{"compound": "V2H", "space_group": "I41/amd", "method": "r2SCAN", "electronic DOS at the Fermi energy [per eV per atom]": 0.71}
{"compound": "PbPdO2", "space_group": "Imma", "method": "r2SCAN", "electronic DOS at the Fermi energy [per eV per atom]": 0.014}